Q: What does PBEsol give for wurtzite AlN with 45.8% Sc on the cation sublattice (zero stress, single Al26Sc22N48 SQS, monodomain state)?
A: The piezoelectric constant e31 is -0.95 C/m², the piezoelectric constant e15 is -0.15 C/m² and the piezoelectric stress constant e31,f of a clamped thin film is -6.18 C/m².

Q: What does ωB97M-V//ωB97X-D3(BJ) give for the gas-phase dissociative ionization e⁻ + WCp(CO)2(NO) → WCp(CO)(NO)⁺ + CO + 2 e⁻ (remark: not checked against measurements; far from the other functionals)?
A: The thermochemical threshold at 0 K is 9.48 eV.

Q: What does ωB97M(2)//PBE0-D3(BJ) give for the gas-phase reaction Nb(NtBu)(OMe)3 → Nb(NtBu)(OMe)2 + OMe (remark: not checked against measurements)?
A: The BDE at 298 K is 443.5 kJ/mol.

Q: What does r2SCAN give for a Ga atom (bonded to 4 O; 3.73 Å from the defect) at interstitial H (charge -1; as H on metal; nearest metals Zn at 1.6 Å, Ga at 2.2 Å, Ga at 2.4 Å, Ga at 2.9 Å and Ga at 3.0 Å) in amorphous GaZnO_x (Ga/Zn = 1/1) (remark: such values missed their lab check; a learned potential made the glass; usually not the lowest form at this charge; the sign means little, as η is near 1)?
A: The ⁷¹Ga NMR quadrupolar coupling parameter C_Q is 14.0 MHz and the electric field gradient asymmetry parameter is 0.98.

Task: estimate the PBE0-D3(BJ)//ωB97X-D3(BJ) result for the vapor-phase elimination of atomic Cl from Hf(SiCl3)Cl3 to give Hf(SiCl3)Cl2 (remark: not checked against measurements).
Answer: BDE at 0 K 5.40 eV

Q: What does PBE0-D3(BJ)/SMD//B3LYP-D4 give for the aqueous oxidation of the Si-H bond of Si(OH)-H on an edge of a ten-atom cage cut from silicon and capped with H, as on a (100) face (a cluster model of silicon) by HO2⁻ (stepwise oxidative pathway, 1 M etchant, 3 added explicit waters) (remark: this method missed its lab check)?
A: The complexation free energy at 25 °C (reactant complex minus separated reactants) is -16.9 kJ/mol, the ΔG‡(TS1) vs. separated reactants (Si–O formation, 25 °C) is 29.1 kJ/mol, the G_rel of the intermediate (adduct, 25 °C, separated reactants as reference) is 5.3 kJ/mol, the ΔG(25 °C) for separated reactants → TS2 (Si–H and O–O cleavage with H–O formation and H transfer) is 34.7 kJ/mol and the free energy of the product complex with respect to the isolated reactants at 25 °C is -448.4 kJ/mol.

Q: What does B3LYP-D4/C-PCM with no outer waters give for aqueous [Co(C2H3N3)(H2O)5]²⁺ (octahedral, quartet, ligand bound by 1 ring N, protonated at ring N; ligand, in any protonation state: 1,2,4-triazole)?
A: The distance from the Co center to the ligand's coordinated ring nitrogen is 2.088 Å, the distance from Co to the nearest coordinated water oxygen is 2.129 Å and the length of the longest cobalt–water bond is 2.142 Å.

Q: What does B2GP-PLYP-D3(BJ)//ωB97X-D3(BJ) give for dissociative electron ionisation of an isolated Co(CO)2(NO)(N2) molecule into Co(CO)2(NO)⁺, neutral N2 and 2 outgoing electrons (remark: not checked against measurements)?
A: The thermochemical threshold at 0 K is 7.98 eV.

Q: What does r2SCAN-D4//ωB97X-D3(BJ) give for the gas-phase dissociative electron attachment e⁻ + SnH2(CO) → SnH(CO) + H⁻ (remark: not checked against measurements)?
A: The thermochemical threshold at 0 K is 1.68 eV.

Q: What does rev-vdW-DF2 give for 4L WS2 (AbA/BcB/CbC/AcA) (stacking listed bottom to top, anions in uppercase) (remark: not checked against measurements)?
A: The a (fixed at the monolayer value) is 3.170 Å, the interlayer binding energy Eb per interface is 22.62 meV Å⁻², the potential step (top vacuum minus bottom vacuum) is 0.0 mV and the out-of-plane polarization P_2D (positive upward) is 0.000 pC/m.

Task: estimate the RPA@PBEsol//r2SCAN+rVV10 result for H2O(ads) on clean Cu(111) (1.14 intact molecules per nm²) (remark: this method missed its lab check).
Answer: E_ads (negative for stable adsorption) -0.19 eV

Task: estimate the HSE06 result for Sn_Ga + H near the interface of amorphous HfO2 on amorphous InGa3Zn2O8 (within non-crystalline InGa3Zn2O8, 1.4 Å from interface no. 1) (remark: one site in one model; shallow levels aren't counted; the passivant doesn't stay bonded at the defect; includes a wider rearrangement of the stack).
Answer: thermodynamically stable charge state for all Fermi levels in the gap of amorphous InGa3Zn2O8 2 e

Q: What does HSE06-D3//r2SCAN+rVV10 give for pyridine adsorbed on amorphous SiO2 with 4.1 OH per nm² (0.69 intact molecules per nm²) (remark: the same calculation in r2SCAN+rVV10 missed its lab check; one small patch, and a learned potential made the glass; the surface is metastable, as it has a lower form)?
A: The E_ads (negative for stable adsorption) is -1.28 eV.

Task: estimate the RPBE ΔSCF on r2SCAN+rVV10 geometries result for a Ga atom (in C4H10Ga; bonded to 2 C, and to 4 Mo of the surface) of reacted GaEt3 (split into C4H10Ga (on Mo) and C2H5 (on Mo)) on pristine molybdenum (110) substrate (areal coverage of 0.89 per square nanometer) (remark: not checked against measurements; other products may be lower).
Answer: core-level Ga 2p3/2 binding-energy shift (relative to Ga bonded to 3 C in gaseous GaEt3, after adding the adsorbate-free surface's work function) -2.15 eV

Task: estimate the r2SCAN-D4//ωB97X-D3(BJ) result for the gas-phase dissociative electron attachment e⁻ + Si(OH)(OtBu) → Si(OtBu)⁻ + OH (remark: not checked against measurements).
Answer: thermochemical threshold at 0 K 4.56 eV

Q: What does PBEsol give for hexagonal aluminum nitride (space group P63mc) (hexagonal wurtzite, shear plane (11-22), shear direction [11-2-3], cell otherwise free to deform)?
A: The true (Cauchy) shear stress when sheared by 1.4% is 1.75 GPa, the true (Cauchy) shear stress when sheared by 3.5% is 4.26 GPa, the true (Cauchy) shear stress when sheared by 7% is 8.01 GPa, the true (Cauchy) shear stress when sheared by 10.5% is 10.8 GPa, the true (Cauchy) shear stress when sheared by 12.2% is 11.5 GPa and the true (Cauchy) shear stress when sheared by 14% is 11.7 GPa.